First-principles data

| Formula | Space group | System | Functional | Remark | Surface energy γ [J/m2] |
|---|---|---|---|---|---|
| hexagonal SnPt<sub>3</sub> (0001) surface | P6<sub>3</sub>/mmc | film 6.9 angstroms in thickness | PBEsol | - | 1.35 |
| VNiGe | Pnma | (110) surface, 4.6 Å film | r2SCAN+rVV10 | - | 2.05 |
| V5Se2S2 | C2/m | (001) surface, 19.3 Å film | PET-OMat-S (machine-learned potential) | - | 0.49 |
| Nb3N2 | R-3c | (10-11) surface, 4.3 Å film | PBEsol | - | 2.61 |
| V2CGe | R3m | (11-20) surface, 4.4 Å film | r2SCAN | doubtful: the cells may be in different spin or electronic states, so their differences needn't come from the stated change | 2.51 |
| Mg2RuSn | P63/mmc | (11-20) surface, 9.1 Å film | HSE06 | doubtful: it includes the strain energy of another functional's geometry | 1.07 |
| RbPdF6 | R-3m | (11-20) surface, 7.7 Å film | HSE03 | doubtful: it includes the strain energy of another functional's geometry | 0.04 |
| orthorhombic AlZn<sub>2</sub>CaSi (010) surface | Imm2 | film 12.3 angstroms in thickness | r2SCAN+D3(BJ) | doubtful: it includes the strain energy of another functional's geometry | 1.26 |
| tetragonal ZrY<sub>2</sub>As<sub>3</sub> (110) surface | I4/mmm | film 8.4 angstroms in thickness | HSE06 | doubtful: it includes the strain energy of another functional's geometry | 0.65 |
| orthorhombic SnCo<sub>2</sub>Zr<sub>2</sub> (100) surface | Cmmm | film 7.8 angstroms in thickness | LDA | doubtful: it includes the strain energy of another functional's geometry | 2.00 |
| tetragonal Ni<sub>2</sub>YbGe<sub>2</sub> (100) surface | I4/mmm | film 4.0 angstroms in thickness | PBEsol | - | 1.43 |
| orthorhombic magnesium orthosilicate (010) surface | Fddd | film 7.0 angstroms in thickness | MACE-MPA-0+D3(BJ) (machine-learned potential) | - | 1.25 |
| tetragonal Mn<sub>5</sub>Si (110) surface | P4/mmm | film 5.8 angstroms in thickness | MACE-MPA-0 (machine-learned potential) | - | 2.25 |
| trigonal Al<sub>3</sub>Cu<sub>2</sub> (11-20) surface | P-3m1 | film 4.1 angstroms in thickness | HSE06 | doubtful: it includes the strain energy of another functional's geometry | 1.03 |
| tetragonal GaNiFe<sub>2</sub> (100) surface | I4/mmm | film 3.5 angstroms in thickness | HSE06 | doubtful: it includes the strain energy of another functional's geometry | 1.79 |
| monoclinic molybdenum diarsenide (010) surface | C2/m | film 4.9 angstroms in thickness | PBEsol | - | 1.65 |